| formula | case | functional | remark | result |
|---|---|---|---|---|
| one Mg_Si substitutional defect at 5.4 Å depth under the C49-TiSi$_2$(021) surface with Si termination | axes a < c < b | RPBE on rescaled rev-vdW-DF2 geometries | the same calculation in rev-vdW-DF2 missed its lab check on pure metals; the real surface would probably be partly covered by its own adatoms | substitution energy of Mg for Si relative to bulk Mg and bulk Si 1.27 eV |
| Ru(0001), with a quarter layer of O in hcp hollows (2×2) | surface Ru atom (bonded to O and 9 Ru, and to Ni of the adsorbate; 1.1 Å below the adsorbate-free surface's top heavy atom; one of 3 alike) beside intact adsorbed NiCp2, coverage 0.99 per nm² | RPBE ΔSCF on r2SCAN+rVV10 geometries | its lab check passed, but had no case like this; partly dissociated, with a bond stretched by over 18% | E$_B$(Ru 3d5/2) (E$_F$ = 0, calibrated to one experimental line) 280.08 eV; Ru 3d5/2 CLS relative to the substrate component 0.09 eV |
| bare (0001)-oriented β-Si$_3$N$_4$ surface | C atom (bonded to 2 H, N and C; C-N 1.52 Å, C-C 1.52 Å; one of 3 alike) of intact adsorbed SiH2(NEt2)2, coverage 0.67 per nm² | r2SCAN ΔSCF on r2SCAN+rVV10 geometries | not checked against measurements; the surface is metastable, as it has a lower form; partly dissociated, with a bond stretched by over 18%; at best metastable, as a reacted form is lower | ΔBE C 1s vs. C bonded to 2 H, N and C in SiH2(NEt2)2(g) 0.31 eV; initial-state part of the C 1s shift (relative to C bonded to 2 H, N and C in gaseous SiH2(NEt2)2) 1.47 eV; final-state (screening) part of the C 1s shift (relative to C bonded to 2 H, N and C in gaseous SiH2(NEt2)2) -1.16 eV |
| Bi migration along the N-terminated Cu(111)/TiN(111) coincidence interface | matched at 4:3 surface cells, rotated by 30°, TiN strained by -2.4% and -2.4% | r²SCAN | this method missed its lab check; an idealized interface | Bi_Cu–V_Cu pair migration barrier along [-101] 1.27 eV; Bi_Cu–V_Cu pair migration barrier along [1-21] 1.27 eV |